* intermetallic Ta6ReAu(3 1 2) surface (Pm-3): r2SCAN+rVV10 E_surf 3.3 J/m^2
* tantalum selenide Ta3Se4 (P63/m), (11-20) surface: r2SCAN+rVV10 E_surf 0.9 J/m^2
* intermetallic La2Ni9Al(0 1 0) surface (Cmmm): r2SCAN E_surf 1.8 J/m^2
* titanium copper germanide TiCuGe (Pnma), (2 1 0) surface: r2SCAN E_surf 1.5 J/m^2
* lanthanum gold germanide La4Au3Ge (Pmm2), (1 1 1) surface: r2SCAN E_surf 0.8 J/m^2
* Cu6Y18GeSi5S42(10-11) surface (R3): r2SCAN E_surf 0.8 J/m^2
* intermetallic Y7Ag3(10-11) surface (P63mc): r2SCAN E_surf 1.0 J/m^2
* titanium tantalum carbide Ti5TaC3 (C2/m), (0 0 1) surface: r2SCAN E_surf 2.8 J/m^2
* alpha-titanium(III) oxide(11-23) surface: r2SCAN+rVV10 E_surf 1.8 J/m^2
* intermetallic MoZnAl2(1 1 2) surface (I4/mmm): r2SCAN E_surf 1.9 J/m^2
* lanthanum silver telluride La5AgTe4 (C2/m), (3 1 -2) surface: r2SCAN E_surf 0.5 J/m^2
* Pd5InAs (P4/mmm), (100) surface: PBEsol E_surf 1.5 J/m^2
* intermetallic NiIr8(2 1 1) surface (I4/mmm), treated as non-magnetic: r2SCAN E_surf 2.8 J/m^2
* zirconium germanide Zr3Ge (P42/n), (0 0 1) surface: r2SCAN E_surf 1.8 J/m^2
* palladium bismuth selenide Pd2BiSe (P-6m2), (10-11) surface: r2SCAN+rVV10 E_surf 0.8 J/m^2
* intermetallic NbRe(1 1 1) surface (Cmmm): r2SCAN E_surf 3.0 J/m^2
* Co4Ir (I4/m), (231) surface: r2SCAN E_surf 2.4 J/m^2
* yttrium disilicate (Y2Si2O7) (P21/m), (0 0 1) surface: r2SCAN+rVV10 E_surf 1.2 J/m^2
* intermetallic Ti2Ta3Mo4(2 1 9) surface (I4/mmm): r2SCAN E_surf 2.8 J/m^2
* intermetallic GdMgPt(0001) surface (P-62m): r2SCAN E_surf 1.2 J/m^2
* barium scandium oxide Ba2Sc2O5 (Pbam), (2 1 0) surface: r2SCAN E_surf 0.9 J/m^2
* intermetallic HfMn6Sn6(10-11) surface (P6/mmm): RPBE E_surf 0.9 J/m^2
* lead bismuth fluoride PbBi11F36 (C2), (1 0 -1) surface: r2SCAN E_surf 0.5 J/m^2
* lithium copper oxide LiCuO (I4/mmm), (0 0 1) surface: r2SCAN E_surf 0.6 J/m^2
* ilmenite-type manganese titanate(0001) surface: r2SCAN+U+rVV10 E_surf 1.1 J/m^2
* intermetallic Zr4Cu2In5(1 0 -1) surface (P2/m): r2SCAN E_surf 1.2 J/m^2
* NiCuSb2 (P-3m1), (01-11) surface, no spin: r2SCAN E_surf 0.8 J/m^2
* CsMgBr3 (P63/mmc), (21-30) surface: r2SCAN+rVV10 E_surf 0.2 J/m^2
* Ag2HgSe2 (C2/m), (110) surface: r2SCAN+rVV10 E_surf 0.4 J/m^2
* La3HgO (Imma), (110) surface: r2SCAN+rVV10 E_surf 1.1 J/m^2
* tantalum niobium carbide TaNb4C4 (I4/m), (3 1 0) surface: r2SCAN E_surf 2.0 J/m^2
* Cs24LaPr7O24 (Cm), (11-2) surface: r2SCAN (remark: perhaps lowered by a distortion) E_surf 0.2 J/m^2